First-principles data

1. CrB-type calcium monosilicide (001) surface, 7.7 Å slab: r2SCAN WF 3.5 eV
2. Pt₂Sn₃ in P6₃/mmc: LDA (VWN) average DOS within approximately ±0.4 eV of the Fermi level 0.338 states/eV per atom
3. Ti₂CrN₃ in Immm, Bi-on-Ti substitution, 10% Bi doping: PBEsol average DOS within approximately ±0.4 eV of the Fermi level 0.393 states/eV per atom, spin polarization P close to the Fermi level -7.39 %, M_tot per cell 9.244 Bohr magnetons, maximum local spin moment 1.835 Bohr magnetons
4. TaNbC2 in P-6m2, (11-20) surface, 3.7 Å film: PBEsol average DOS within approximately ±0.2 eV of the Fermi level 0.302 states/eV per atom
5. Ga₅AlAs₃Sb₃ in R3, Pb-on-Ga substitution (site 3 of 3), 1 of 10 replaced: PBE (remark: doubtful: it includes the strain energy of another functional's geometry) substitutional energy 1.4 eV
6. Mg2Sn2As3 in R3m, neutral Mg-on-Sn antisite (6-fold site), 28-atom cell, from the pure elements: r2SCAN (remark: doubtful: it includes the strain energy of another functional's geometry) formation energy E_f -1.2 eV
7. LaBiFe2O6 in R3, Ni substituting for Fe (site 2 of 2), 1 in 6: PBE M_tot per cell 2.005 Bohr magnetons, maximum local spin moment 3.688 Bohr magnetons
8. ordered Hf₀.₇₅Zr₀.₂₅O₂ in Amm2: PBEsol a-axis length 3.561 Å, unit cell dimension b 7.120 Å, c lattice constant 10.29 Å
9. CaSn₃Te₄ in Pm3̄m: LDA incompressibility 51 GPa
10. kalsilite (KAlSiO4) in P63: PBE0 calculated widest band gap in the vicinity of the Fermi level 7.120 eV, calculated HOMO-LUMO gap 7.120 eV
11. FeSb3 in Im-3, neutral Sb vacancy, 32-atom cell: PBE average DOS within approximately ±0.4 eV of the Fermi level 0.743 states/eV per atom, spin polarization P close to the Fermi level -42.75 %, M_tot per cell 5.457 Bohr magnetons, maximum local spin moment 1.517 Bohr magnetons
12. ordered CdS₀.₂Te₀.₈ in Cm, neutral Cd vacancy (site 4 of 5), supercell of 30 atoms: r2SCAN mean outward relaxation of the nearest neighbours around the defect -0.257 Å, maximum atomic displacement in the host lattice 0.263 Å
13. Al₃AsSb₂ in P3m1, neutral Al-on-Sb antisite (site 1 of 4), 48-atom simulation cell, with respect to the elemental phases: r2SCAN (remark: doubtful: it includes the strain energy of another functional's geometry) formation energy E_f 2.4 eV
14. ZrTaSnS₆, freestanding sheet: PBEsol WF 5.7 eV
15. Sr2ZnN2 in I4/mmm, Al substituting for Zn, 1 in 5: PBE (remark: doubtful: it includes the strain energy of another functional's geometry) substitutional energy -0.4 eV
16. zincblende aluminum monophosphide (110) surface, 9.7 Å slab: PBEsol E_vac − E_CBM 4.8 eV
17. RuIrCo in P3m1, neutral Ru-on-Co antisite, 27-atom simulation cell, with respect to the elemental phases: LDA formation energy E_f -0.1 eV
18. carborundum in R3m, at a (111) biaxial strain of -1%: PBE a-axis length 3.065 Å, c lattice constant 7.617 Å
19. OsSbSe (001) surface in P2₁/c, 8.8 Å slab: HSEsol WF 4.9 eV
20. TaSi₅Ge₆ in P4̄m2, neutral Si-on-Ge antisite (site 1 of 3), 24-atom simulation cell, with respect to the elemental phases: PBE (remark: doubtful: it includes the strain energy of another functional's geometry) formation energy E_f -0.1 eV
21. AlGa5N6 in P31m, (10-10) surface, 4.8 Å film: PBE mean NN distance 1.876 Å, slab thickness between the outermost nuclei 3.289 Å, minimum atomic pair distance r_min 1.854 Å
22. TiTaWN₃ in P3m1, neutral N vacancy (next to 3 Ta and 3 W), supercell of 24 atoms: PBEsol average DOS within approximately ±0.4 eV of the Fermi level 0.473 states/eV per atom
23. Pt₂Si₃ (0001) surface in P6₃/mmc, 18.2 Å slab: r2SCAN WF 4.3 eV
24. CoNiCu in Imm2: PW91 average DOS within approximately ±0.2 eV of the Fermi level 1.170 states/eV per atom, mean Fermi speed 2.348 10⁵ m/s, spin polarization P close to the Fermi level -73.11 %, maximum local spin moment 1.657 Bohr magnetons